Task: estimate the BEEF-vdW, on RPBE's structures result for the (11-20) surface of Zr2Mo3Ir (space group P63/mmc).
Answer: adsorption energy of H by BEEF-vdW -0.68 eV

Task: estimate the DFT-HSE06 result for ZnAlPS (space group R3m).
Answer: computed band gap 3.00 eV

Task: estimate the G₀W₀@r2SCAN result for β-HfMo2O8.
Answer: computed excess of the least direct gap over the band gap by G0W0, before the exciton 0.08 eV

Q: What does r2SCAN+rVV10 give for the (0001) surface plane of InGeTe3 (space group R-3)?
A: The semilocal ionisation energy is 5.48 eV and the semilocal electron affinity is 4.61 eV.

Task: estimate the B3LYP result for Pb7ZnTi8O24 (space group Pm).
Answer: volume 14.2 Å³/atom

Q: What does DFT-r2SCAN give for Ti3Nb2C4 (space group C2/m)?
A: The bulk modulus is 223 GPa.

Q: What does r2SCAN+rVV10 give for the (111) surface plane of SC16 GaAs?
A: The surface energy is 0.83 J/m2.
Experimentally, GaAs (F-43m) has a surface energy of 0.76 J/m² ((110) face, fracture surface energy).

Task: estimate the rev-vdW-DF2 result for β-GaSe (space group P6_3/mmc).
Answer: density 4.91 g/cm³ and energy above competing phases -68 meV/atom
Measurements on it find a density of 5.03 g/cm³ (hexagonal).

Task: estimate the DFT-r2SCAN result for the (10-10) surface plane of La3CuGeSe7 (space group P6_3).
Answer: adsorption energy of whole H2 in r2SCAN -0.14 eV

Q: What does G₀W₀@r2SCAN give for BiAsSe3 (space group R3m)?
A: The computed band gap by G0W0 is 0.53 eV.

Q: What does DFT-HSE06 give for antifluorite Mg2C?
A: The computed least direct gap is 2.35 eV, the density is 2.54 g/cm³ and the energy above competing phases is 233 meV/atom.
Measurements on Mg2C (Fm-3m) find a density of 2.503 g/cm³ (cubic).

Q: What does r2SCAN+rVV10 give for CuMg2InSe4 (space group Cm)?
A: The shear modulus is 18 GPa and the Young's modulus is 49 GPa.